DFT results

monoclinic CuLuP₂Se₆ in P2₁; HSE06; computed smallest direct band-gap energy Eg,dir: 2.49 eV